VSnF6 in R-3
functional: r2SCAN+U
remark: the magnetic order is undecided
maximum local magnetic moment: 2.29 μB
Js: 0.32 T
energy change from FM to the most stable non-FM ordering: -0.2 meV per magnetic atom

LuCr2Ge2 in I4/mmm
functional: r2SCAN
maximum local magnetic moment: 3.02 μB
Js: 0.00 T
unsigned degree of spin polarisation at EF: 0.0 %
energy change from FM to the most stable non-FM ordering: -306 meV per magnetic atom

ZnNi11 in C2/m
functional: r2SCAN
maximum local magnetic moment: 0.82 μB
Js: 0.66 T
unsigned degree of spin polarisation at EF: 68 %
energy change from FM to the most stable non-FM ordering: 46 meV per magnetic atom

Ti3Mo2S2 in Imm2
functional: r2SCAN
remark: the magnetic order is undecided
maximum local magnetic moment: 0.20 μB
Js: 0.07 T
unsigned degree of spin polarisation at EF: 10 %
energy change from FM to the most stable non-FM ordering: 0.0 meV per magnetic atom